DFT results

crystal; space group; theory; remark; result
orthorhombic K2CuAs; Cmcm; r²SCAN+rVV10; -; "hole mass (along c) 2.3 m_e; hole mass (along b) 2.6 m_e; hole mass (along a) 3.9 m_e"
tetragonal ScZnAl2; P4/mmm; r2SCAN; -; bulk modulus 91 GPa
monoclinic K3ZrS3; C2/m; r²SCAN+rVV10; -; "energy above hull 56 meV/atom; cohesive energy 4.09 eV/atom; density 2.40 g/cm³"
rhombohedral Co3Ga2Al2; R-3m; r2SCAN; -; states at the Fermi level 0.46 per eV per atom
BaMg2Au3; Cmcm; r2SCAN; -; "absorption of a small sphere in water (400 to 700 nm) 26 μm²/μm³; absorption of a small sphere in water (700 to 1350 nm) 4.8 μm²/μm³"
monoclinic Tl3BiO3; P2_1/m; r²SCAN+rVV10 shifted to the HSE06 gap; -; "refractive index at 589 nm (at 19° from c) 3.21; refractive index at 589 nm (along b) 3.42; refractive index at 589 nm (at 21° from a) 3.42"
hexagonal Zr3Fe2Zn3; P-62m; r2SCAN; -; volume 17.1 Å³/atom
monoclinic CsVS2; C2/c; r²SCAN+rVV10 shifted to the HSE06 gap; -; "calculated onset above band gap 0.20 eV; onset of direct absorption at 10 per μm 3.46 eV; direct absorption at 589 nm 0.83 per μm; efficiency of an ideal solar cell 0.5 μm thick by direct absorption 18.7 %"
Na2Ba3(CN2)4; P21/c; r2SCAN; -; hole mass (along a) 3.3 m_e
tetragonal ZrPt7Si2; I4/mmm; r2SCAN; -; "interband ε2 (3 eV) 18; interband ε2 (5 eV) 11"
tetragonal Cr3PtN; P-4m2; r2SCAN; metallic, and in good metals electrons carry most of the heat; "bulk over shear modulus 1.76; longitudinal sound speed 5.45 km/s; transverse sound speed 3.10 km/s; mean sound speed 3.44 km/s; Debye temperature 443 K; minimum lattice thermal conductivity 1.2 W/(m K)"
monoclinic Tl3Mn2PaSe6; C2/m; r²SCAN+rVV10; -; "energy above hull 0.0 meV/atom; cohesive energy 4.05 eV/atom; density 7.57 g/cm³; formation energy with spin-orbit coupling -0.934 eV/atom"
cubic CaAg3Fe4O12; Im-3; r²SCAN+U; -; volume 10.7 Å³/atom
BaGa; Pnma; r2SCAN; -; "plasma frequency 2.04 eV; rms Fermi velocity 3.70 ×10⁵ m/s; resistivity times mean free path 46.2 ×10⁻¹⁶ Ω m²; lowest plasma frequency 1.43 eV; highest plasma frequency 2.70 eV; resistivity times mean free path along best axis 29.6 ×10⁻¹⁶ Ω m²"
monoclinic La3CSe2; C2/c; r²SCAN+rVV10; -; "width of hyperbolic range 0.00 eV; mean interband ε2 from 800 to 2500 nm 2.5"
orthorhombic Ca3Pt4Ge4; Immm; r2SCAN; -; "unscreened plasma energy of free electrons 4.11 eV; least unscreened plasma energy over polarisations 2.69 eV; lowest plasmon 14.61 eV; plasmonic quality −ε1/ε2 at 633 nm 0.58; sunlight absorbed by an opaque piece 41 %; daylight through a 10 nm film 43 %"
LiYPt2Ga2; P-3m1; r2SCAN; -; calculated band gap 0.00 eV
CsNaTl2Cl4; Imma; r²SCAN+rVV10; -; "energy above hull 94 meV/atom; cohesive energy 3.12 eV/atom; density 4.54 g/cm³; formation energy with spin-orbit coupling -1.590 eV/atom"
hexagonal RuNb4S8; P6_3/mmc; r2SCAN; -; "interband ε2 (0.5 eV) 20; interband ε2 (0.75 eV) 22; interband ε2 (1 eV) 11; interband ε2 (1.25 eV) 8.4; interband ε2 (1.5 eV) 6.7; interband ε2 (2 eV) 5.9"
monoclinic C8H10Cu2F4N4O2; P2_1/c; r²SCAN+rVV10; -; "mean Bader basin volume (Cu) 9.3 Å³; mean Bader basin volume (C) 9.1 Å³; mean Bader basin volume (O) 16.1 Å³; mean Bader basin volume (N) 12.8 Å³; mean Bader basin volume (H) 3.7 Å³; mean Bader basin volume (F) 14.7 Å³"
rhombohedral CaLa4Y2; R-3m; r2SCAN; -; "nearest neighbours (La–Y) 3.65 Å; nearest neighbours (Ca–Ca) 3.76 Å"
orthorhombic Cu6Al5; Cmmm; r2SCAN; -; "mean Bader basin volume (Cu) 17.9 Å³; mean Bader basin volume (Al) 8.1 Å³"
orthorhombic TiNiB; Cmcm; r2SCAN; -; "electrons per atom (filled shells, Ti 3d) 2.9; band centre from the Fermi level (filled shells, Ti 3d) -2.45 eV; electrons per atom (filled shells, Ni 3d) 8.8; band centre from the Fermi level (filled shells, Ni 3d) -1.95 eV; electrons per atom (filled shells, B 2p) 2.7; band centre from the Fermi level (filled shells, B 2p) -4.06 eV"
monoclinic Ag2Hg2US6; C2/m; r2SCAN; -; r2SCAN gap without the coupling 0.18 eV